Within DLPNO-CCSD(T)/CBS//B3LYP-D4 plus ωB97M-V/SMD solvation, the aqueous SiF3-OSi(OH)3 + HF + H3O⁺ reaction (Si–O cleavage, SiO2 cluster model) (3 further explicit waters, etchant at 1 mol/L, its parts already together, associative path) (remark: this method missed its lab check; the change with temperature is unreliable) is found to have a log10 of the Eyring rate per bond in s⁻¹ (80 °C, 1 mol/L of preassociated etchant) of 3.7.
Within ωB97M-V/C-PCM//B3LYP-D4, Si–Si bond rupture on H₂O attack in aqueous medium (silicon represented by the cluster SiH2(OH)–SiH2SiH3) (3 further explicit waters, in pure water, direct path with no adduct) (remark: this method missed its lab check; the change with temperature is unreliable) is found to have a log10 of the Eyring rate per bond in s⁻¹ (80 °C, in pure water) of -3.6 and a log10 of the Eyring rate per bond in s⁻¹ (160 °C, in pure water) of -2.0.
Within ωB97M-V/C-PCM//B3LYP-D4, the aqueous Hf(OH)3-OHf(OH)3 + HBr reaction (Hf–O cleavage, HfO2 cluster model) (3 further explicit waters, etchant at 1 mol/L, its parts already together, a path on which the metal first binds the new group) (remark: this method missed its lab check; the change with temperature is unreliable; the metal has fewer neighbors than in many solids, so may react far more easily than its film; the metal may hold too few waters; ωB97M-V's barriers on metals are below measured ones; forms with a further bridge, which can be much lower, were left out) is found to have a log10 of the Eyring rate per bond in s⁻¹ (80 °C, 1 mol/L of preassociated etchant) of 3.6.
Within r²SCAN-D4/SMD//B3LYP-D4, Si–Sn bond cleavage in SiF3-SnH3 (a cluster model of SiGeSn) by HF2⁻ in aqueous solution (3 further explicit waters, etchant at 1 mol/L, associative path) (remark: this method missed its lab check; the change with temperature is unreliable; rough, as its top isn't a saddle) is found to have a log10 of the Eyring rate per bond in s⁻¹ (80 °C, 1 mol/L of etchant) of 8.1.
Within ωB97M-V/C-PCM//B3LYP-D4, aqueous Si-Br hydrolysis on post-halogen-etch Si (SiH2(SiH3)-Br cluster) with H3O⁺ as the acid (3 further explicit waters, etchant at 1 mol/L, associative path) (remark: this method missed its lab check; the change with temperature is unreliable; rough, as its top isn't a saddle; probably too high, as the hydronium must stay beside the bond) is found to have a log10 of the Eyring rate per bond in s⁻¹ (80 °C, 1 mol/L of etchant) of 1.2 and a log10 of the Eyring rate per bond in s⁻¹ (160 °C, 1 mol/L of etchant) of 1.6.
the aqueous cleavage of the Si-F bond of Si(SiH3)3-F (a cluster model of silicon after a halogen's etch) by water (helped by NH4⁺) (3 further explicit waters, etchant at 1 mol/L, direct path with no adduct) was studied in r²SCAN-D4/SMD//B3LYP-D4 (remark: this method missed its lab check; the change with temperature is unreliable), where its log10 of the Eyring rate per bond in s⁻¹ (80 °C, 1 mol/L of etchant) equals 0.2.
the aqueous cleavage of the Si-O bond of Si(CH3)-O at a corner of the cage Si4O6, whose other corners bear H (a cluster model of a low-k organosilicate) by HF2⁻ (3 further explicit waters, etchant at 1 mol/L, associative path) was studied in LC-ωPBE-D3(BJ)/SMD//B3LYP-D4 (remark: this method missed its lab check; the change with temperature is unreliable), where its log10 of the Eyring rate per bond in s⁻¹ (80 °C, 1 mol/L of etchant) equals 3.3.
the aqueous cleavage of the Si-Si bond of Si(SiH3)(OH)2-SiH3 (a cluster model of silicon) by OH⁻ (3 further explicit waters, etchant at 1 mol/L, associative path) was studied in DLPNO-CCSD(T)/CBS//B3LYP-D4 plus ωB97M-V/SMD solvation (remark: this method missed its lab check; the change with temperature is unreliable), where its log10 of the Eyring rate per bond in s⁻¹ (80 °C, 1 mol/L of etchant) equals 5.1.
Zr–O bond cleavage in Zr(OH)3-OZr(OH)3 (a cluster model of ZrO2) by OH⁻ in aqueous solution (3 further explicit waters, etchant at 1 mol/L, hydrolysis) was studied in LC-ωPBE-D3(BJ)/SMD//B3LYP-D4 (remark: this method missed its lab check; the change with temperature is unreliable; the metal has fewer neighbors than in many solids, so may react far more easily than its film; the metal may hold too few waters; ωB97M-V's barriers on metals are below measured ones; forms with a further bridge, which can be much lower, were left out), where its log10 of the Eyring rate per bond in s⁻¹ (80 °C, 1 mol/L of etchant) equals 5.3.
the aqueous oxidation of the Si-Si bond of Si(OH)3-SiH3 (a cluster model of silicon) by H2O2 (4 further explicit waters, etchant at 1 mol/L, multistep oxidation) was studied in PBE0-D3(BJ)/SMD//B3LYP-D4 (remark: this method missed its lab check; the change with temperature is unreliable), where its log10 of the Eyring rate per bond in s⁻¹ (80 °C, 1 mol/L of etchant) equals -0.7.
Within r²SCAN-D4/SMD//B3LYP-D4, Si–Ge bond breaking mediated by two HF in the SiGe model compound SiH2(GeH3)-GeH3 in water (3 further explicit waters, etchant at 1 mol/L, its parts already together, direct path with no adduct) (remark: this method missed its lab check; the change with temperature is unreliable; ωB97M-V's barriers for Ge and SiGe are far above those from measured etch rates) is found to have a log10 of the Eyring rate per bond in s⁻¹ (80 °C, 1 mol/L of preassociated etchant) of -4.3.
the SiON wet-etch step in which HF2⁻ cleaves the Si-N bond of the model cluster Si(OSiH3)2(NH2)-NHSiH3 in water (3 further explicit waters, etchant at 1 mol/L, associative path) was studied in LC-ωPBE-D3(BJ)/SMD//B3LYP-D4 (remark: this method missed its lab check; the change with temperature is unreliable; probably overstates the barrier, as another protonated group would leave first; ωB97M-V's Si-N barriers are far below those from measured etch rates), where its log10 of the Eyring rate per bond in s⁻¹ (80 °C, 1 mol/L of etchant) equals 4.9.
the aqueous cleavage of the Si-O bond of Si(CH3)(OH)2-OSiH3 (a cluster model of a low-k organosilicate) by H3PO4 with H3O⁺ (3 further explicit waters, etchant at 1 mol/L, its parts already together, associative path) was studied in ωB97M-V/C-PCM//B3LYP-D4 (remark: this method missed its lab check; the change with temperature is unreliable), where its log10 of the Eyring rate per bond in s⁻¹ (80 °C, 1 mol/L of preassociated etchant) equals -1.2 and its log10 of the Eyring rate per bond in s⁻¹ (160 °C, 1 mol/L of preassociated etchant) equals -0.6.
Within r²SCAN-D4/SMD//B3LYP-D4, Ge–N bond scission by HF(aq) in the Ge(OH)3-NHGe(OH)3 cluster model of an oxidized Ge nitride surface (3 further explicit waters, etchant at 1 mol/L, associative path) (remark: this method missed its lab check; the change with temperature is unreliable) is found to have a log10 of the Eyring rate per bond in s⁻¹ (80 °C, 1 mol/L of etchant) of 9.0.
aqueous Si–O scission in a Si(OSiH3)(OH)2-OSiH3 cluster used to model SiO2 (H2O as the attacking species, H2PO4⁻ as the assisting anion) (3 further explicit waters, etchant at 1 mol/L, associative path) was studied in ωB97M-V/C-PCM//B3LYP-D4 (remark: this method missed its lab check; the change with temperature is unreliable), where its log10 of the Eyring rate per bond in s⁻¹ (80 °C, 1 mol/L of etchant) equals 2.5 and its log10 of the Eyring rate per bond in s⁻¹ (160 °C, 1 mol/L of etchant) equals 2.5.
the aqueous cleavage of the Si-N bond of Si(OH)3-NHBH2 (a cluster model of SiBN) by OH⁻ (3 further explicit waters, etchant at 1 mol/L, associative path) was studied in ωB97M-V/C-PCM//B3LYP-D4 (remark: this method missed its lab check; the change with temperature is unreliable; ωB97M-V's Si-N barriers are far below those from measured etch rates), where its log10 of the Eyring rate per bond in s⁻¹ (80 °C, 1 mol/L of etchant) equals 3.3.
Within PBE0-D3(BJ)/SMD//B3LYP-D4, the breaking of the Si–N bond of Si(OH)2-NH by a water molecule with the aid of H3PO4 in aqueous medium (silicon nitride modeled as the ring cluster Si(OH)2NH(SiH2NH)3) (3 further explicit waters, etchant at 1 mol/L, associative path) (remark: this method missed its lab check; the change with temperature is unreliable; ωB97M-V's Si-N barriers are far below those from measured etch rates) is found to have a log10 of the Eyring rate per bond in s⁻¹ (80 °C, 1 mol/L of etchant) of 3.7 and a log10 of the Eyring rate per bond in s⁻¹ (160 °C, 1 mol/L of etchant) of 3.2.
Within PBE0-D3(BJ)/SMD//B3LYP-D4, the Si(NH2)3-N(SiH3)2 + H2SO4 reaction in water (Si–N bond breaking, silicon nitride cluster model) (3 further explicit waters, etchant at 1 mol/L, its parts already together, associative path) (remark: this method missed its lab check; the change with temperature is unreliable; probably overstates the barrier, as another protonated group would leave first; ωB97M-V's Si-N barriers are far below those from measured etch rates) is found to have a log10 of the Eyring rate per bond in s⁻¹ (80 °C, 1 mol/L of preassociated etchant) of 1.4 and a log10 of the Eyring rate per bond in s⁻¹ (160 °C, 1 mol/L of preassociated etchant) of 3.3.
Within ωB97M-V/C-PCM//B3LYP-D4, the aqueous oxidation of the Ge-Ge bond of GeH2(GeH3)-GeH3 (a cluster model of germanium) by H2O2 with NH3 (3 further explicit waters, etchant at 1 mol/L, its parts already together, one-step oxidation) (remark: this method missed its lab check; the change with temperature is unreliable; probably too high, as this functional overestimates saddles with a long O-O bond; ωB97M-V's barriers for Ge and SiGe are far above those from measured etch rates) is found to have a log10 of the Eyring rate per bond in s⁻¹ (80 °C, 1 mol/L of preassociated etchant) of -11.0.
the aqueous Si-Si bond oxidation reaction SiH2(OH)-SiF3 + H2O2 (cluster model of silicon) (3 further explicit waters, etchant at 1 mol/L, multistep oxidation) was studied in DLPNO-CCSD(T)/CBS//B3LYP-D4 plus ωB97M-V/SMD solvation (remark: this method missed its lab check; the change with temperature is unreliable), where its log10 of the Eyring rate per bond in s⁻¹ (80 °C, 1 mol/L of etchant) equals 3.1.
Within PBE0-D3(BJ)/SMD//B3LYP-D4, the aqueous cleavage of the Si-O bond of SiF-O at a corner of the cage Si4O6, whose other corners bear H (a cluster model of SiO2) by HF (3 further explicit waters, etchant at 1 mol/L, associative path) (remark: this method missed its lab check; the change with temperature is unreliable) is found to have a log10 of the Eyring rate per bond in s⁻¹ (80 °C, 1 mol/L of etchant) of 5.6.
the aqueous cleavage of the Si-H bond of SiH(SiH3)2-H (a cluster model of silicon) by two HF (3 further explicit waters, etchant at 1 mol/L, its parts already together, associative path) was studied in PBE0-D3(BJ)/SMD//B3LYP-D4 (remark: this method missed its lab check; the change with temperature is unreliable), where its log10 of the Eyring rate per bond in s⁻¹ (80 °C, 1 mol/L of preassociated etchant) equals -2.1.
Within LC-ωPBE-D3(BJ)/SMD//B3LYP-D4, the aqueous cleavage of the Si-H bond of SiH-H on an edge of a ten-atom cage cut from silicon and capped with H, as on a (100) face (a cluster model of silicon) by OH⁻ (3 further explicit waters, etchant at 1 mol/L, associative path) (remark: this method missed its lab check; the change with temperature is unreliable) is found to have a log10 of the Eyring rate per bond in s⁻¹ (80 °C, 1 mol/L of etchant) of 0.3.
the aqueous cleavage of the Si-Si bond of Si(OH)3-SiH2BH3⁻ (a cluster model of boron-doped silicon) by HF (3 further explicit waters, etchant at 1 mol/L, associative path) was studied in PBE0-D3(BJ)/SMD//B3LYP-D4 (remark: this method missed its lab check; the change with temperature is unreliable), where its log10 of the Eyring rate per bond in s⁻¹ (80 °C, 1 mol/L of etchant) equals -13.5.
Within ωB97M-V/C-PCM//B3LYP-D4, the aqueous cleavage of the Ge-Si bond of Ge(SiH3)(OH)2-SiH3 (a cluster model of SiGe) by HF2⁻ (no further explicit waters, etchant at 1 mol/L, associative path) (remark: this method missed its lab check; the change with temperature is unreliable; with so few waters the separated reactants lie too high, so the etchant seems too reactive; ωB97M-V's barriers for Ge and SiGe are far above those from measured etch rates) is found to have a log10 of the Eyring rate per bond in s⁻¹ (80 °C, 1 mol/L of etchant) of -4.7.
the aqueous cleavage of the Si-O bond of Si(OH)F2-OH by OH⁻ (3 further explicit waters, etchant at 1 mol/L, associative path) was studied in ωB97M-V/C-PCM//B3LYP-D4 (remark: this method missed its lab check; the change with temperature is unreliable), where its log10 of the Eyring rate per bond in s⁻¹ (80 °C, 1 mol/L of etchant) equals 2.8.
Within PBE0-D3(BJ)/SMD//B3LYP-D4, aqueous-phase Si-C bond scission by acidic hydrolysis (H3O⁺) in the Si(OH)F2-CH2SiH3 cluster model of SiC or SiCO (3 further explicit waters, etchant at 1 mol/L, associative path) (remark: this method missed its lab check; the change with temperature is unreliable; probably too high, as the hydronium must stay beside the bond) is found to have a log10 of the Eyring rate per bond in s⁻¹ (80 °C, 1 mol/L of etchant) of -16.2 and a log10 of the Eyring rate per bond in s⁻¹ (160 °C, 1 mol/L of etchant) of -12.9.
Within LC-ωPBE-D3(BJ)/SMD//B3LYP-D4, the Si(OH)3-NHSiF3 + H3PO4 reaction in water (Si–N bond breaking, silicon nitride cluster model) (3 further explicit waters, etchant at 1 mol/L, associative path) (remark: this method missed its lab check; the change with temperature is unreliable; ωB97M-V's Si-N barriers are far below those from measured etch rates) is found to have a log10 of the Eyring rate per bond in s⁻¹ (80 °C, 1 mol/L of etchant) of 1.4 and a log10 of the Eyring rate per bond in s⁻¹ (160 °C, 1 mol/L of etchant) of 1.4.
the aqueous oxidation of the Si-Si bond of SiH2(OH)-SiH2PH2 (a cluster model of phosphorus-doped silicon) by H2O2 (3 further explicit waters, etchant at 1 mol/L, multistep oxidation) was studied in ωB97M-V/C-PCM//B3LYP-D4 (remark: this method missed its lab check; the change with temperature is unreliable), where its log10 of the Eyring rate per bond in s⁻¹ (80 °C, 1 mol/L of etchant) equals -1.8.
Within PBE0-D3(BJ)/SMD//B3LYP-D4, the cleavage of the Si–H bond in the SiGe cluster model Si(GeH3)(OH)2–H by HF in aqueous solution (3 further explicit waters, etchant at 1 mol/L, associative path) (remark: this method missed its lab check; the change with temperature is unreliable) is found to have a log10 of the Eyring rate per bond in s⁻¹ (80 °C, 1 mol/L of etchant) of 2.3.
the aqueous GeH3-H + HF reaction (Ge-H cleavage) (3 further explicit waters, etchant at 1 mol/L, direct path with no adduct) was studied in LC-ωPBE-D3(BJ)/SMD//B3LYP-D4 (remark: this method missed its lab check; the change with temperature is unreliable; ωB97M-V's barriers for Ge and SiGe are far above those from measured etch rates), where its log10 of the Eyring rate per bond in s⁻¹ (80 °C, 1 mol/L of etchant) equals -9.7.
Within ωB97M-V/C-PCM//B3LYP-D4, Si–O bond scission by water in the aqueous phase for silicon oxynitride modeled as the Si(NH2)2(OH)-OSiH3 cluster (3 further explicit waters, in pure water, associative path) (remark: this method missed its lab check; the change with temperature is unreliable; probably overstates the barrier, as another protonated group would leave first) is found to have a log10 of the Eyring rate per bond in s⁻¹ (80 °C, in pure water) of 0.8 and a log10 of the Eyring rate per bond in s⁻¹ (160 °C, in pure water) of 1.4.